## RhNi2Al3 (space group P-3m1)
HSE03 results
lowest optical phonon at the zone centre (negative if imaginary): 133.4 cm⁻¹

## V2SiMoC4 (space group P3m1), -1.5% equibiaxial strain in (0001)
PBEsol results
lowest optical phonon at the zone centre (negative if imaginary): 64.30 cm⁻¹

## NbW2C (space group Cmcm)
PBEsol results
lowest optical phonon at the zone centre (negative if imaginary): 89.62 cm⁻¹

## W2GaC (space group P63/mmc), at 4.5 gigapascals
HSE12 results
lowest optical phonon at the zone centre (negative if imaginary): 62.34 cm⁻¹

## ordered Mg0.25Hg0.75Te (space group Amm2)
PET-OMat-S (machine-learned potential) results
lowest optical phonon at the zone centre (negative if imaginary): 16.66 cm⁻¹

## GdScO3 (space group Pnma), +3% uniaxial strain along [100], other dimensions held
rigid-ion Morse (force field) results
lowest optical phonon at the zone centre (negative if imaginary): 62.34 cm⁻¹

## NiSn (space group P6/mmm)
HSE03 results
lowest optical phonon at the zone centre (negative if imaginary): 83.46 cm⁻¹

## ZnSnF6 (space group Fm-3m)
PET-MAD-S 1.6 (machine-learned potential) results
lowest optical phonon at the zone centre (negative if imaginary): -70.51 cm⁻¹